Calculated properties

r²SCAN predicts that the (010) surface of BeHgZnTe3 [Cm] (8.5 Å film) has an EA of 3.47 eV. rSCAN gives a free-standing 2D crystal of rhombohedral tungsten disulphide (2L) (remark: doubtful) an EA of 3.96 eV. HSE06@PBE predicts that the (100) surface of SnSi3 [Pmn21] (4.0 Å film, hydrogen-capped) has an EA of 2.74 eV. r2SCAN+rVV10 gives a free-standing 2D crystal of rhombohedral antimony(III) selenide (2L) an EA of 4.88 eV. In experiments on Sb2Se3 (Pnma), the electron affinity is 4.15 eV. GGA-PBEsol gives the (11-20) surface of Al2InP3 [P3m1, no. 156] (d_slab = 5.9 Å) an EA of 5.03 eV. GGA-PBE gives the (11-20) surface of InBP2 [P3m1] (3.7 Å film) an EA of 4.35 eV. LDA gives a sheet of BiSb3SeTe5 [Cm] (2 layers) (remark: doubtful) an EA of 4.59 eV. HSE06@PBE gives the (10-10) surface of wurtzite aluminium nitride (d_slab = 16.2 Å) an EA of 2.49 eV. As measured, AlN (wurtzite, P63mc) has an electron affinity of 1.9 eV (298 K). HSE06@PBE gives the (11-20) surface of PbCdSeTe [R3m] (8.7 Å film) an EA of 3.24 eV. LDA gives the (110) surface of sodium metathioborate (NaBS2) [P21/c, no. 14] (d_slab = 8.5 Å) an EA of 3.19 eV. GGA-PBEsol gives the (11-20) surface of InGaZnO4 [R3m] (8.4 Å film) an EA of 4.97 eV. GGA-PBE predicts that the (11-20) surface of zinc silicon diphosphide (ZnSiP2) [R3m, no. 160] (d_slab = 7.6 Å) has an EA of 4.76 eV. LDA predicts that the (010) surface of ordered Ga0.8Al0.2As [Cm, no. 8] (d_slab = 6.0 Å) has an EA of 5.13 eV. LDA gives the (100) surface of ordered PbS0.5Se0.5 [P4/nmm, no. 129] (d_slab = 4.2 Å) an EA of 3.60 eV. SCAN gives the (10-10) surface of Cd6Te5Se [P31m, no. 157] (d_slab = 6.9 Å) an EA of 3.83 eV. RPBE+D3 predicts that the (0001) surface of hexagonal lanthanum(III) oxide (d_slab = 18.6 Å) has an EA of 1.35 eV. When La2O3 (P-3m1) is measured, the electron affinity is 1.9 eV. PBE0@PBE predicts that a free-standing 2D crystal of Ge2NBr [Pmn21, no. 31] (layer count 1) has an EA of 3.90 eV. LDA gives the (11-20) surface of In5PAs2Sb2 [R3m, no. 160] (d_slab = 6.7 Å) an EA of 4.56 eV. r²SCAN gives the (001) surface of diamond cubic elemental silicon (6.8 Å layer with hydrogen surface passivation) an EA of 3.54 eV. revPBE gives the (100) surface of monoclinic aluminium niobate (d_slab = 11.7 Å) an EA of 4.23 eV. GGA-PBEsol predicts that the (010) surface of B4N3P [Cm, no. 8] (d_slab = 5.2 Å) has an EA of 4.28 eV. revPBE+D3(BJ) predicts that a free-standing 2D crystal of lanthanum oxide iodide (LaOI) [P4/nmm, no. 129] (layer count 1) has an EA of 3.03 eV. r²SCAN gives the (010) surface of Al3P2As [Imm2, no. 44] (d_slab = 5.9 Å) an EA of 5.03 eV. r2SCAN+D3(BJ) predicts that a free-standing 2D crystal of ordered InTe0.5Se0.5 [C2/m, no. 12] (layer count 1) has an EA of 3.70 eV. GGA-PBEsol predicts that the (010) surface of In2AlCu3O6 [C2/m, no. 12] (d_slab = 14.2 Å) has an EA of 3.81 eV. GGA-PBEsol gives a free-standing 2D crystal of Al4TeSeS2 (remark: doubtful) an EA of 3.98 eV. LDA gives a free-standing 2D crystal of ZrSSe [P3m1, no. 156] (3L) (remark: doubtful) an EA of 5.63 eV. r²SCAN gives a (110) film of LiAlF4 (about 9 Å thick, with Cl for the outermost F) an EA of 2.48 eV. vdW-DF2 gives the (110) surface of caesium hexafluorosilicate (Cs2SiF6) [Fm-3m, no. 225] (d_slab = 6.3 Å) an EA of 1.30 eV. GGA-PBE predicts that the (010) surface of Cd2SnO4 [Pbam] (10.0 Å film) has an EA of 5.20 eV. r²SCAN gives the (100) surface of tetragonal double perovskite GaSr2SbO6 (d_slab = 11.0 Å) an EA of 4.66 eV. rSCAN gives a sheet of GeC [P63/mmc] (2 layers) an EA of 3.82 eV.